Calculated properties

| Formula | Space group | System | Method | Remark | Result |
|---|---|---|---|---|---|
| PdNi2B | Cmcm | (001) surface, 13.3 Å film | optB88-vdW | - | work function φ 3.89 eV |
| tetragonal TiNbRuAl5 | P4/mmm, no. 123 | - | r2SCAN meta-GGA | - | a-axis lattice constant 3.809 Å; c-axis lattice parameter 8.438 Å; density ρ 5.109 g/cc; average nearest-neighbor distance ⟨dNN⟩ 2.694 Å; average distance from Nb to its 12 nearest neighbors 2.828 Å |
| tetragonal Y2AuIn8 | P4/mmm, no. 123 | neutral vacant In site (site 1 of 3), 33-atom cell, μi = μi(pure element) | PET-OMAD-S (machine-learned potential) | - | defect formation energy 0.92 eV |
| rhombohedral Ba2AuSi | R3m, no. 160 | neutral vacant Au site, 28-atom cell, μi = μi(pure element) | PET-MAD-S 1.6 (machine-learned potential) | - | defect formation energy 1.85 eV |
| tetragonal HfZrNb2Sn2(100) surface | I4mm, no. 107 | t_film = 4.0 Å | SOGGA | doubtful: it includes the strain energy of another functional's geometry | E_surf 2.16 J m⁻² |
| SrSnO3 | Cmcm | (110) surface, 12.2 Å film | HISS | - | conduction band minimum below the vacuum level 2.02 eV |
| trigonal LuAuAl | P31m, no. 157 | - | HSE12s | - | density of states within about 0.4 eV of the Fermi energy 0.410 states/eV per atom |
| tetragonal WNi2Cu | P4/mmm, no. 123 | - | SevenNet-l3i5 (machine-learned potential) | without LO-TO splitting | highest optical phonon frequency at Γ 268 cm^-1 |
| FeP4 | - | (110) film, about 9 Å thick, with Sb for the outermost P | DFT-LDA | - | VBM depth below vacuum 4.68 eV |
| tetragonal La2NBi(100) surface | P4/nmm, no. 129 | t_film = 4.8 Å | HSE06 hybrid DFT | - | calculated VBM–CBM gap 1.08 eV |
| TiPdAl | P63/mmc | neutral Al vacancy, 36-atom cell, from the pure elements | PET-OMAD-S (machine-learned potential) | - | defect formation energy 2.49 eV |
| cubic Ni6Zn2N | Fm-3m, no. 225 | - | r2SCAN meta-GGA | - | formation energy from the elements -0.18 eV per atom |
| orthorhombic NbAu | Cmme, no. 67 | W replacing Nb, substituted fraction x = 1/16 | PET-OMat-S (machine-learned potential) | - | substitutional energy 0.65 eV |
| hexagonal Y3CoAl3Sn2(10-10) surface | P-62m, no. 189 | t_film = 6.2 Å | r²SCAN+rVV10 | - | E_surf 1.26 J m⁻² |
| tetragonal Ga5Al2PAs6 | I-4m2, no. 119 | neutral vacant Ga site (site 1 of 3), 28-atom cell, μi = μi(pure element) | PET-OMat-S (machine-learned potential) | - | defect formation energy 3.19 eV |
| cubic Ni4CuIn | F-43m, no. 216 | neutral vacant Ni site, 24-atom cell, μi = μi(pure element) | DFT-LDA | doubtful: it includes the strain energy of another functional's geometry | defect formation energy 1.22 eV |